{"compound": "In8Te3Se4S", "space_group": "No. 156", "system": "neutral Se vacancy (site 4 of 4), 48-atom host supercell", "method": "r²SCAN+D3(BJ)", "mean outward shift of the defect site's first shell of neighbours [Å]": -0.441, "largest shift of a host atom [Å]": 0.442}
{"compound": "SrRh2SiAs", "space_group": "I4mm", "method": "DFT (PBEsol)", "lowest optical phonon at the zone centre (negative if imaginary) [cm⁻¹]": 130.8}
{"compound": "SrCa2Cu2", "space_group": "No. 9", "system": "neutral Cu antisite on the Ca site (3-fold site), 30-atom host supercell", "method": "DFT-LDA", "density of states within about 0.4 eV of the Fermi level [states/eV per atom]": 0.606}
{"compound": "Bi2Sb4Se3Te6", "space_group": "P3m1", "system": "neutral Bi vacancy (next to 3 Se and 3 Te), 45-atom cell", "method": "r²SCAN+D3(BJ)", "mean outward shift of the defect site's first shell of neighbours [Å]": 0.087, "largest shift of a host atom [Å]": 0.339}
{"compound": "Zr5Si2As", "space_group": "No. 69", "system": "W-on-Zr substitution (4-fold site), 1 in every 20 substituted", "method": "DFT (r2SCAN)", "density of states within about 0.4 eV of the Fermi level [states/eV per atom]": 0.709}
{"compound": "NpPd2Ge2", "space_group": "I4/mmm", "method": "DFT (r2SCAN)", "density of states within about 0.2 eV of the Fermi level [states/eV per atom]": 0.679, "spin polarisation near the Fermi level [%]": 7.70, "largest spin moment on one atom [μB]": 3.830}
{"compound": "pyrite-type NaO2", "system": "(110)-oriented surface, d_slab = 7.7 Å", "method": "rVV10", "ionization potential [eV]": 3.94}
{"compound": "Cs3IrH6", "space_group": "Fm-3m", "system": "(110) surface, 12.7 Å film", "method": "hybrid DFT (HSE06)", "ionization potential [eV]": 3.87}
{"compound": "Ag3Cu3P2S8", "space_group": "No. 1", "system": "Pb-on-Ag substitution (site 3 of 3), 1 in every 6 substituted", "method": "BLYP", "net spin moment of the cell [μB]": 0.994, "largest spin moment on one atom [μB]": 0.166}
{"compound": "ZrPdSn", "space_group": "Pnma", "system": "(010) surface, 9.0 Å film", "method": "DFT (PBEsol)", "work function [eV]": 4.41}
{"compound": "Sr2Pt3Zn6", "system": "film, in (10-10) orientation,, thickness ≈ 13 Å, indices referred to the ordered cell", "method": "r²SCAN-L", "density of states within about 0.2 eV of the Fermi level [states/eV per atom]": 0.412}
{"compound": "TiNbMo", "space_group": "P3m1", "system": "(11-20) surface, 4.5 Å film", "method": "HSE03+SOC", "work function [eV]": 4.43}